r2SCAN+rVV10 gives cubic MnFeAu2 in Fm-3m a mean atomic volume of 15.7 Å³ per atom.

r2SCAN+U gives tetragonal Na3CrO4 in I-42m a mean atomic volume of 13.6 Å³ per atom.

r²SCAN gives tetragonal Ce2MgSn4Bi in I4/mmm a mean atomic volume of 26.9 Å³ per atom.

r²SCAN gives YMnIn in Imma a mean atomic volume of 22.7 Å³ per atom.